DFT results

r²SCAN+rVV10 shifted to the HSE06 gap gives disilver selenide (space group P4/nmm) a long-wavelength refractive index of 2.99, an ion-clamped dielectric constant of 8.97, an index of refraction n for 589 nm light of 3.92, a long-wavelength birefringence of 0.080, a birefringence value (Δn) at λ = 589 nm of 0.741 and an optical absorption edge at 1 μm⁻¹ (direct transitions only) of 2.14 eV.

r²SCAN shifted to the HSE06 gap predicts that BaCa2MgO8Si2 (space group P-3) has a long-wavelength refractive index of 1.74, an ion-clamped dielectric constant of 3.04, an index of refraction n for 589 nm light of 1.76, a long-wavelength birefringence of 0.029, a birefringence value (Δn) at λ = 589 nm of 0.030 and a Vd of 61.

r²SCAN shifted to the HSE06 gap predicts that F5FrPdRb2 (space group P4/mbm) has a long-wavelength refractive index of 1.56, an ion-clamped dielectric constant of 2.44, an index of refraction n for 589 nm light of 1.57, a long-wavelength birefringence of 0.018, a birefringence value (Δn) at λ = 589 nm of 0.019 and a Vd of 62.

r²SCAN+rVV10 shifted to the HSE06 gap gives AgCl6InRb2 (space group R-3) a long-wavelength refractive index of 1.81, an ion-clamped dielectric constant of 3.29, an index of refraction n for 589 nm light of 1.86, a long-wavelength birefringence of 0.010, a birefringence value (Δn) at λ = 589 nm of 0.011 and an optical absorption edge at 1 μm⁻¹ (direct transitions only) of 3.23 eV.

r²SCAN shifted to the HSE06 gap gives CdO8Ra3Si2 (space group P-3m1) a long-wavelength refractive index of 1.82, an ion-clamped dielectric constant of 3.30, an index of refraction n for 589 nm light of 1.84, a long-wavelength birefringence of 0.029, a birefringence value (Δn) at λ = 589 nm of 0.032 and a Vd of 53.

r²SCAN shifted to the HSE06 gap predicts that calcium silicon nitride (space group Pna21) has a long-wavelength refractive index of 2.06, an ion-clamped dielectric constant of 4.23, an index of refraction n for 589 nm light of 2.10, a long-wavelength birefringence of 0.020, a birefringence value (Δn) at λ = 589 nm of 0.023 and a Vd of 33.

r²SCAN+rVV10 shifted to the HSE06 gap predicts that C13H12N4O (space group P-1) has a long-wavelength refractive index of 1.84, an ion-clamped dielectric constant of 3.39, an index of refraction n for 589 nm light of 1.92, a long-wavelength birefringence of 0.429, a birefringence value (Δn) at λ = 589 nm of 0.538 and a Vd of 13.

r²SCAN+rVV10 shifted to the HSE06 gap gives Br2Cs2F4Ti (space group I4/mmm) a long-wavelength refractive index of 1.73, an ion-clamped dielectric constant of 2.98, an index of refraction n for 589 nm light of 1.77, a long-wavelength birefringence of 0.176, a birefringence value (Δn) at λ = 589 nm of 0.221 and a Vd of 24.

r²SCAN+rVV10 shifted to the HSE06 gap predicts that AuPSr2 (space group R3m) has a long-wavelength refractive index of 3.02, an ion-clamped dielectric constant of 9.10, an index of refraction n for 589 nm light of 3.18, a long-wavelength birefringence of 0.515, a birefringence value (Δn) at λ = 589 nm of 0.647 and an optical absorption edge at 1 μm⁻¹ (direct transitions only) of 1.00 eV.

r²SCAN shifted to the HSE06 gap gives F3KTl (space group P-1) a long-wavelength refractive index of 1.62, an ion-clamped dielectric constant of 2.62, an index of refraction n for 589 nm light of 1.66, a long-wavelength birefringence of 0.013, a birefringence value (Δn) at λ = 589 nm of 0.017 and a Vd of 20.

r²SCAN+rVV10 shifted to the HSE06 gap predicts that Cs2Cu2Se4Zr (space group C222) has a long-wavelength refractive index of 2.34, an ion-clamped dielectric constant of 5.49, an index of refraction n for 589 nm light of 2.50, a long-wavelength birefringence of 0.141, a birefringence value (Δn) at λ = 589 nm of 0.184 and a Vd of 10.

r²SCAN+rVV10 shifted to the HSE06 gap gives C2I2O2Re (space group R-3) a long-wavelength refractive index of 2.30, an ion-clamped dielectric constant of 5.28, an index of refraction n for 589 nm light of 2.80, a long-wavelength birefringence of 0.075, a birefringence value (Δn) at λ = 589 nm of 0.914 and an optical absorption edge at 1 μm⁻¹ (direct transitions only) of 1.94 eV.